Crystal & Space group & Case & Theory & Remark & Result & experimental value \\
\hline
alpha-V2O5 & Pmmn & Ta substituting for V, 1 in 8 & HSE06 & doubtful: it relaxed to a cell whose proportions differ from the given one's by over 8% & calculated maximum gap around the Fermi energy 3.504 eV; calculated HOMO-LUMO gap 3.504 eV & undoped V2O5 (orthorhombic, Pmmn): optical gap = 2.2 eV (single crystal, optical absorption edge) \\
monoclinic Ni$_3$PtSi$_4$ (nickel platinum silicide) & Pm, #6 & - & PBEsol & - & density of states within about 0.4 eV of the Fermi energy 0.280 states/eV per atom; shear modulus (VRH average) 86.29 GPa; polycrystalline Young's modulus (Hill) 224.4 GPa; excess enthalpy over a mechanical mixture of Pnma NiSi and Pnma PtSi 4.080 meV atom⁻¹; Poisson's ratio (Voigt–Reuss–Hill average) 0.301; polycrystalline longitudinal sound velocity 6.166 km s⁻¹ & - \\
LaCoPbGeSi & Imm2 & - & r²SCAN & - & volumetric mass density 8.148 g/cm3; mean nearest-neighbour distance 2.497 Å; mean nearest-neighbour (NN) distance of germanium for a coordination number of 2 2.373 Å; mean nearest-neighbour (NN) distance of lead for a coordination number of 2 2.564 Å & - \\
cubic MgYCu$_2$ intermetallic & Fm$\bar{3}$m, #225 & (110) face, 7.0 Å film & PBEsol & - & surface energy 1.2 J/m² & - \\
Ge5Si4C & Imm2 & neutral Si vacancy (site 2 of 4), 50-atom cell & HSE06 & doubtful: the average over energy may be far from the value at the Fermi level itself, and can even change the other way & density of states within about 0.4 eV of the Fermi energy 0.045 states/eV per atom & - \\
monoclinic Be2 Se1 Te3 Zn2 & Pm, #6 & - & PBEsol & - & polycrystalline longitudinal sound velocity 4.314 km s⁻¹; transverse sound velocity v$_t$ of the polycrystalline aggregate 2.429 km s⁻¹; Debye temperature from elastic wave velocities 280.8 K & - \\
monoclinic Mg$_3$Zn$_2$Cd$_4$Se$_9$ (magnesium zinc cadmium selenide) & Cm, #8 & - & PET-MAD-S 1.6 (machine-learned potential) & - & mean atomic volume 27 Å3/atom & - \\
tetragonal Ca$_4$PtBiO (calcium platinum bismuth oxide) & I4mm, #107 & neutral Ca-on-Bi antisite defect, 35-atom cell, from the pure elements & HSE06 & doubtful: it includes the strain energy of another functional's geometry & ΔE$_f$ 4.6 eV & - \\